{"compound": "tetragonal BaTiO3", "space_group": "P4mm", "system": "S on O's site, site 1b at 0.5 0.5 0.04, in the growth that favours it most", "method": "r2SCAN with HSE06 band edges", "remark": "By its imaginary polar vibration the perfect crystal would distort at 0 K, and these numbers are for the undistorted form", "formation energy with Fermi level in mid gap [eV]": 2.46}